Simulation summary

RPBE//rev-vdW-DF2 run on SiH/Rh(100) (remark: the same calculation in rev-vdW-DF2 missed its lab check) finished: E_f (vs. SiH4(g), H2(g)) = -2.11 eV